## monoclinic PdAgBr6 (C2/m, No. 12), (001) in-plane biaxial strain of +0.5%
TASK results
density of states within about 0.2 eV of the Fermi level: 0.348 states/eV per atom

## cubic Kr (Fm-3m, No. 225), pressure: 6 GPa
M08-SO results
calculated band gap: 10.73 eV
experiment: Kr (solid, Fm-3m) at ambient pressure: band gap = 11.7 eV

## V2GaC (P63/mmc), -1% uniaxial strain along [1-100]
PET-MAD-S 1.6 (machine-learned potential) results
energy relative to the unstrained cell: 0.983 meV/atom
uniaxial stress, positive in tension: -2.653 GPa

## tetragonal LiBSe2 (I-42d, No. 122)
MS0 results
mean electron mass: 0.41 electron masses

## L10 MnGa (P4/mmm), +2% uniaxial strain along [110]
PBEsol+DMFT results
remark: not the ground state
largest lasting moment of a d shell in the paramagnet: 2.397 μB
largest instantaneous moment of a d shell: 2.864 μB

## trigonal ZrTaCSn (P-3m1, No. 164)
GGA-PBEsol results
density of states within about 0.4 eV of the Fermi level: 0.388 states/eV per atom

## trigonal Cu7Si2 (P-3m1, No. 164)
r2SCAN-L results
reflectance at 589 nm: 44.66 %
refractive index at 589 nm: 2.450
extinction coefficient at 589 nm: 2.409
refractive index at 193 nm: 1.608
extinction coefficient at 193 nm: 2.026

## monoclinic ordered Cd0.5Hg0.25Zn0.25Se (Pm, No. 6)
HSE06@PBE results
calculated smallest direct gap: 1.040 eV

## rhombohedral Cd3N2 (R-3c, No. 167)
PET-OMat-S (machine-learned potential) results
remark: without LO-TO splitting
top optical phonon: 415 cm⁻¹

## YCo2In (P63/mmc)
MACE-MPA-0 (machine-learned potential) results
lowest optical phonon at the zone centre (negative if imaginary): 77.59 cm⁻¹

## Fe7Co3PdNi3 (P4mm)
SevenNet-0 (machine-learned potential) results
volume: 11.6 Å³ per atom

## FeZnPb2O6 (R3)
AM05+U results
net moment: 0.43 μB per atom

## triclinic Cu2ZnPbS2Se2 (P1, No. 1)
GGA-PBEsol results
density of states within about 0.2 eV of the Fermi level: 0.296 states/eV per atom

## cubic Ba2CoPO6 (Fm-3m, No. 225), (111)-layered antiferromagnetic order
LDA results
density of states within about 0.4 eV of the Fermi level: 0.451 states/eV per atom
largest spin moment on one atom: 2.669 μB

## TiV2Mn (Fm-3m)
LDA results
bulk modulus: 213 GPa

## UCuC2 (P4/nmm)
GGA-PBEsol results
energy of formation: 0.01 eV per atom